First-principles data

1. diamond cubic Si in Fd-3m, Fe on Si's site, net spin 4 μB at charge 0 and 5 μB at charge -1: DD-r2SCAN (remark: the spin is unsure; such values missed their lab check) emission width at 0 K (electron capture at charge 0) 0.10 eV, emission width at 0 K (hole capture at charge -1) 0.09 eV
2. cubic (B1) Al₀.₆₇Sc₀.₃₃N with 18.8% Mg on the cation sublattice and 6.25% compensating vacancies on the N sublattice, fully relaxed Al₂₃Sc₁₆Mg₉N₄₅ supercell, one special quasi-random structure: r2SCAN+rVV10 effective coordination number of N 5.4, mean bond length of N 2.094 Å
3. gas-phase dissociative electron attachment e⁻ + Te(SiMe3)F → Te(SiMe3)⁻ + F: PBE0-D3(BJ)//ωB97X-D3(BJ) (remark: not checked against measurements) thermochemical threshold energy at 0 K 1.20 eV
4. SiO₂ in P3₁21, α-quartz phase, (0001) biaxial tension with equal in-plane strains, zero out-of-plane normal stress: DFT (r2SCAN) (remark: on a k-mesh that may miss the band edges; past the first instability in r2SCAN) calculated band gap (at 34% biaxial strain) 0.95 eV, calculated band gap (at 36% biaxial strain) 0.50 eV, calculated band gap (at 38% biaxial strain) 0.05 eV, calculated band gap (at 39% biaxial strain) 0.00 eV
5. AlN, native aluminum interstitial (Alᵢ), charge +2, spin 1/2, about C3v symmetry, nucleus: N with 5 Al at 1.83 to 2.21 Å, 1.83 Å from the atom with the most spin, mean of 3 alike: hybrid DFT (HSE06) (remark: this charge is never the stable one) principal ¹⁴N hyperfine value (smallest in size) 15.0 MHz, principal ¹⁴N hyperfine value (middle in size) 15.1 MHz, principal ¹⁴N hyperfine value (largest in size) 19.9 MHz, core-polarization part of the isotropic ¹⁴N hyperfine coupling -1.14 MHz
6. aqueous [Ir(NH₃)₆] complex with a net charge of +4, octahedral structure, 2S + 1 = 2: B3LYP-D4/C-PCM with no outer waters N-H bond length of the most positive H 1.031 Å, zero-point energy 627.3 kJ/mol, harmonic wavenumber of the symmetric stretch of the bonds to Ir 543 cm-1, coordination number of Ir 6
7. gaseous WF3Cl, name: chlorotrifluorotungsten: B2GP-PLYP-D3(BJ)//ωB97X-D3(BJ) (remark: a ground state's spin is unsure) electronic energy of the triplet relative to the singlet 0.16 eV
8. zinc-blende SiC, silicon vacancy (VSi), 3C polytype, charge +1, spin 1/2, about C2v symmetry, nucleus: C with 3 Si at 1.86 to 1.87 Å, 3.44 Å from the atom with the most spin, mean of 2 alike: hybrid DFT (HSE06) (remark: a lower, rearranged state exists; the state is in doubt; may be spin-contaminated) principal ¹³C hyperfine value (smallest in size) -8.13 MHz, principal ¹³C hyperfine value (middle in size) -8.37 MHz, principal ¹³C hyperfine value (largest in size) -100 MHz, core-polarization part of the isotropic ¹³C hyperfine coupling 33.9 MHz
9. Al₃Nb in I4/mmm, silicon at the niobium position (SiNb), TiAl3 prototype, Pearson symbol tI8: DFT (PBEsol) (remark: not checked against measurements) formation energy relative to that of Si's most stable site (extreme Al-rich limit, where a native defect costs no energy) 0.93 eV, formation energy relative to that of Si's most stable site (extreme Nb-rich limit, where a native defect costs no energy) 5.02 eV, formation energy relative to that of Si's most stable site (chemical potentials midway between their two extremes) 2.98 eV
10. wurtzite ZnO in P63mc, vanadium (V, which isn't a vacancy) on Zn's site: DFT (r2SCAN) Bader charge of the V atom (defect charge +3) 2.26 e, Bader charge of the V atom (defect charge +2) 2.10 e, Bader charge of the V atom (defect charge +1) 1.86 e
11. amorphous Si₃N₄ with 4.3×10¹⁴ cm⁻² NH₂ and 4.3×10¹⁴ cm⁻² NH, reaction N-H* + MoO2(acac)2 → N-MoO2(acac)* + Hacac (MoO2(acac)2 = bis(acetylacetonato)dioxomolybdenum) at a full inhibitor layer of acetic acid (bound by AcOH + NH2* → C2H3O2* + NH3; 4.3 per nm²), A = 1.16 nm² per cell: HSE06-D3(BJ)//r2SCAN+rVV10 (remark: not checked against measurements; an unconfirmed saddle; its edge-sharing tetrahedra may be unusually reactive; one patch of a glass that a learned potential made; the slab has a lower form) transition-state energy (relative to the separated reactants) 1.18 eV, activation barrier (from the adsorbed state) 2.29 eV, shift of the transition-state energy by the inhibitor (inhibited less uninhibited surface, each at its best site) 1.88 eV
12. oxidation of the Si–Ge linkage in the SiGe model compound SiH(GeH₃)(SiH₃)–GeH₃ with AcOOH in H2O, single-step oxidation in 1 M etchant, 3 extra water molecules treated explicitly: PBE0-D3(BJ)/SMD//B3LYP-D4 (remark: this method missed its lab check; ωB97M-V's barriers for Ge and SiGe are far above those from measured etch rates) Gibbs energy barrier at 25 °C (largest rise from the reactants or any minimum reached first) 108.4 kJ/mol, log10 of the Eyring rate per bond in s⁻¹ (25 °C, 1 mol/L of etchant) -6.2